First-principles data

crystal; case; functional; remark; segregation energy at the most stable site, relative to a substitutional site in bulk Al3Sc (negative = favorable segregation) [eV]
substitutional Ta on the Al site at the Σ5 (310)[001] symmetric tilt grain boundary in L1₂-ordered Al3Sc; one impurity atom per 1.06 nm²; PBEsol; not checked against measurements; -1.43